PET-OMAD-S (machine-learned potential) gives a P_Si center (next to 2 Ge and 2 Si) in GeSi2 (space group P2/m) (site fraction 1/16) a substitution energy of 0.25 eV. PET-MAD-S 1.6 (machine-learned potential) predicts that a Bi_Mo center (site 1 of 3) in Ti5Mo3N4 (space group Pmm2) (site fraction 1/6) has a substitution energy of 4.22 eV. GGA-PBEsol gives a N_O center in ordered K0.25Li0.75TaO3 (space group Im-3) (site fraction 1/24) a substitution energy of 5.35 eV. GGA-PBEsol predicts that a W_Zr center in LaZrTe3 (space group C2/m) (site fraction 1/6) has a substitution energy of 2.84 eV. LDA predicts that Zn substituting for In (site 1 of 4) in In4GaP2Sb3 (space group P1) (1 in 16) (remark: doubtful: it includes the strain energy of another functional's geometry) has a substitution energy of 0.24 eV. mBEEF gives Ge substituting for V in ScVO4 (space group C2/c) (1 in 4) (remark: doubtful: it includes the strain energy of another functional's geometry) a substitution energy of 4.43 eV. PET-OMat-S (machine-learned potential) gives an In_Ga center (4-fold site) in Sr2Zn4Ga3Ge (space group C222) (site fraction 1/9) a substitution energy of 0.19 eV. GGA-PBEsol gives an Al_Sn center in ordered AgSn0.5Si0.5Te2 (space group Fmm2) (site fraction 1/4) a substitution energy of 0.08 eV. HSE gives an Au_Ag center (site 1 of 2) in PtAg3 (space group I4/mmm) (site fraction 1/24) (remark: doubtful: it includes the strain energy of another functional's geometry) a substitution energy of -0.10 eV. GGA-PBEsol gives Rh substituting for Mg (4-fold site) in Mg3Nb6O11 (space group P-3m1) (1 in 6) a substitution energy of 6.48 eV. LDA gives a Si_P center (site 1 of 2) in In6P2As3Sb (space group P1) (site fraction 1/4) a substitution energy of 1.27 eV. HSE predicts that As substituting for Se (site 2 of 2) in a sheet of Mo2SSe2Te (1 in 12) (remark: doubtful: it includes the strain energy of another functional's geometry) has a substitution energy of 1.85 eV. GGA-PBEsol gives a Bi_Si center (6-fold site) in ScIr6Si4 (space group P-6m2) (site fraction 1/12) a substitution energy of 3.89 eV. PET-OMat-S (machine-learned potential) gives a Cd_Cu center (next to 3 Al, 3 Co, 1 Cu and 4 Hf) in Hf2CoCu3Al2 (space group P3m1) (site fraction 1/12) a substitution energy of 1.26 eV. rev-vdW-DF2 predicts that a Rb_Cs center in Cs2SbOF5 (space group I4mm) (site fraction 1/8) has a substitution energy of 0.15 eV. r²SCAN gives a Sn_Al center (site 1 of 5) in Ti3Ru8Al5 (space group I4mm) (site fraction 1/10) a substitution energy of 1.00 eV. r²SCAN gives Li substituting for Au in Pd2NiAu (space group P4/mmm) (1 in 8) (remark: doubtful: it includes the strain energy of another functional's geometry) a substitution energy of -0.95 eV. SG4 gives a Pt_Au center in Zr2AuAg (space group I4/mmm) (site fraction 1/8) a substitution energy of -0.66 eV. rVV10 predicts that a Te_Ta center in 2H-TaSe2 (space group P63/mmc) (site fraction 1/8) has a substitution energy of 3.53 eV. SOGGA predicts that a Zn_Ga center (4-fold site) in Sr2Pt4Ga3Si (space group C222) (site fraction 1/9) (remark: doubtful: it includes the strain energy of another functional's geometry) has a substitution energy of 0.45 eV. r2SCAN+SOC predicts that a Cl_Te center (next to 2 Pb and 4 Sn) in PbSn3Te4 (space group Cmmm) (site fraction 1/16) (remark: doubtful: it includes the strain energy of another functional's geometry) has a substitution energy of -0.31 eV. r2SCAN+D3(BJ) gives C substituting for Se in cinnabar-type HgSe (space group P3221) (1 in 12) a substitution energy of 5.62 eV. HSE gives Bi substituting for Hg (site 1 of 2) in Cd3Hg2Zn2S7 (space group Cm) (1 in 6) (remark: doubtful: it includes the strain energy of another functional's geometry) a substitution energy of 1.52 eV. GGA-PBEsol predicts that a Ta_Nb center in Ti2NbAl3 (space group P-3m1) (site fraction 1/6) has a substitution energy of 0.15 eV. HSE gives Cu substituting for Si (site 1 of 2) in SiO2 (space group C2/c) (1 in 12) a substitution energy of 11.59 eV. rev-vdW-DF2 predicts that a Sb_Se center in Hf2TaS4Se2 (space group P-1) (site fraction 1/8) (remark: doubtful: it includes the strain energy of another functional's geometry) has a substitution energy of 2.47 eV. PET-OMat-S (machine-learned potential) predicts that a Ti_Lu center in LuO2 (space group C2/m) (site fraction 1/8) has a substitution energy of 1.87 eV. GGA-PBEsol gives a Cu_Ga center (6-fold site) in Ca2Ga2O5 (space group Ima2) (site fraction 1/8) a substitution energy of 3.82 eV. PET-OMat-S (machine-learned potential) predicts that a Mo_Pt center in L12 FePt3 (space group Pm-3m) (site fraction 1/24) (remark: not the ground state) has a substitution energy of -0.23 eV. rev-vdW-DF2 predicts that a vanadium-for-molybdenum substitution (next to 8 W) in TaW3Mo4 (space group Pmmm) (site fraction 1/16) (remark: doubtful: it includes the strain energy of another functional's geometry) has a substitution energy of -0.22 eV. HSE gives As substituting for Si in Ca3Pt4Si2 (space group C2/m) (1 in 6) a substitution energy of 0.03 eV. SevenNet-0 (machine-learned potential) predicts that Lu substituting for Ti in MoSi2-type Ti2Pd (space group I4/mmm) (1 in 18) has a substitution energy of 0.48 eV.